Calculated properties

V2Mo (Fd-3m) by DFT-LDA → density of states within about 0.4 eV of the Fermi energy 0.887 states/eV per atom
Y2ScGaN4 (C2/m), (010) slab, 6.5 Å thick film by r2SCAN meta-GGA → calculated E_g^dir 1.555 eV
CaMg2V2O8 (R3m) by r2SCAN meta-GGA → E_form -2.79 eV per atom
Ca2Zn3GaGe4 (C222) by r2SCAN+SOC → density of states within about 0.4 eV of the Fermi energy 0.198 states/eV per atom
Ba2Sr2SeTe3 (Cmmm) by AM05 → volume 38.1 Å3/atom
Ti2ZnN (P63/mmc), H substituting for N, 1 in 8 by DFT (PBEsol) → substitution energy E_sub 4.12 eV
Li2B2S5 (Cmcm), Ge_B, 1 of 8 replaced by HSE06 hybrid DFT → unit cell dimension a 16.07 Å, b 6.635 Å, cell length c 6.993 Å, average distance from the dopant site to its 3 nearest neighbors 2.243 Å, volume change per atom 2.826 %
TaVMn2Ir2Al2 (P-4m2), neutral Al_Mn, 32-atom supercell, elemental reference states by optB88-vdW (remark: doubtful: it includes the strain energy of another functional's geometry) → E_form 1.32 eV